Calculated properties

Compound	Symmetry	Functional	Energy of formation [eV/atom]
Ti2Pd9Pb	P4/mmm, No. 123	r²SCAN	-0.5
CdIn2S4	Fd-3m	r²SCAN	-0.8